First-principles data

According to r2SCAN+rVV10, Hf0.5Zr0.5O2 with the monoclinic P21/c structure and dual cation substitution by Sc (12.5%) and W (6.25%) (fully relaxed Hf13Zr13Sc4W2O64 supercell, one special quasi-random structure) has an effective coordination number around W of 6.2, a mean bond distance of W to its bonded neighbours of 1.966 angstrom, an effective coordination number around O of 3.3 and a mean bond distance of O to its bonded neighbours of 2.117 angstrom.